r²SCAN+rVV10 run on hydroxylated (101) face of α-cristobalite SiO₂ with 4.9 OH nm⁻² present as single silanols, band of the Si-O stretch of OH bonded to Ga and Si (one mode per cell) at the reacting site after the step O-H* + GaMe3 → O-GaMe2* + CH4, 1.6 nm² cell (remark: such values missed their lab check in r2SCAN+rVV10; the product may have lower forms) finished: harmonic wavenumber = 861 cm-1, harmonic wavenumber with D in place of H = 861 cm-1